DFT results

We ran LDA on Cd6Se5Te (No. 146) and found that its electron effective mass is 0.05 m_e. We ran PBE on Fe4GeSi4 (No. 11) and found that its volume is 12.7 Å³/atom.